Computed values

hydroxylated β-Ga2O3(010), with 5.8 terminal OH and 5.8 bridging OH per nm², surface Ga atom (bonded to 5 O, and to O of the adsorbate; 1.8 Å below the adsorbate-free surface's top heavy atom) beside intact adsorbed MeOH, coverage 0.73 per nm²; r2SCAN+rVV10; smallest bonded Ga–O distance: 1.91 Å; length of the longest gallium–oxygen bond: 2.08 Å; Ga–O(ads) bond length: 2.13 Å